Q: What does r2SCAN ΔSCF on r2SCAN+rVV10 geometries give for a surface Ir atom (bonded to 9 Ir, and to Cl and Si of the adsorbate; 0.1 Å above the adsorbate-free surface's top heavy atom) beside reacted SiHCl3 (split into Cl2Si (on Ir), H (on Ir) and Cl (on Ir)) on bare Ir(111) (coverage 0.98 per nm²) (remark: its lab check passed, but had no case like this; other products may be lower)?
A: The Ir 4f7/2 binding energy (referenced to the Fermi level, calibrated to one measured line) is 60.46 eV, the Ir 4f7/2 binding energy shift relative to the substrate peak is -0.34 eV, the initial-state contribution to the Ir 4f7/2 core-level shift relative to the substrate peak is -0.32 eV and the relaxation contribution to the Ir 4f7/2 chemical shift with respect to the substrate peak is -0.02 eV.